Computed values

compound; symmetry; case; functional; remark; result
SnS2; Fd-3m; In-for-Sn substitution (In_Sn); r²SCAN, against HSE06's band edges; -; "donor CTL below the CB minimum 1.40 eV; defect acceptor level above the valence band edge 0.67 eV; min(E_T − E_V, E_C − E_T) for the deepest defect level 0.67 eV; defect luminescence band maximum 0.98 eV; classical capture barrier height in the configuration coordinate diagram 0.52 eV"
Ag2SnTe2S; Cmc21; interstitial Zn; r²SCAN+rVV10, against HSE06's band edges; -; "donor CTL below the CB minimum 0.21 eV; min(E_T − E_V, E_C − E_T) for the deepest defect level 0.26 eV"
SrGa2O4; P21/c; Ni-for-Ga substitution (Ni_Ga); r²SCAN, against HSE06's band edges; -; "donor CTL below the CB minimum 3.73 eV; defect acceptor level above the valence band edge 3.11 eV; min(E_T − E_V, E_C − E_T) for the deepest defect level 1.83 eV"
ordered Ge0.25Si0.75; P-4m2; Na interstitial defect (Na_i); a hydrogen-like model (on r²SCAN's band mass); a hydrogen-like estimate; "donor CTL below the CB minimum 0.03 eV; min(E_T − E_V, E_C − E_T) for the deepest defect level 0.03 eV"
Mg3HgS4; P-43m; interstitial Na; r²SCAN, against HSE06's band edges; -; "donor CTL below the CB minimum 0.30 eV; defect acceptor level above the valence band edge 2.82 eV; min(E_T − E_V, E_C − E_T) for the deepest defect level 0.30 eV"
Zn3TeS2; Cc; native Zn interstitial (Zn_i); r²SCAN, against HSE06's band edges; -; "donor CTL below the CB minimum 0.90 eV; min(E_T − E_V, E_C − E_T) for the deepest defect level 0.90 eV"
Ca11Al14O32; C2; Cu on Al's site; r²SCAN, against HSE06's band edges; -; "donor CTL below the CB minimum 4.21 eV; defect acceptor level above the valence band edge 2.54 eV; min(E_T − E_V, E_C − E_T) for the deepest defect level 2.36 eV"
α-BiTaO4; -; Sb-for-Ta substitution (Sb_Ta); r²SCAN, against HSE06's band edges; -; "donor CTL below the CB minimum 3.94 eV; defect acceptor level above the valence band edge 3.76 eV; min(E_T − E_V, E_C − E_T) for the deepest defect level 0.70 eV"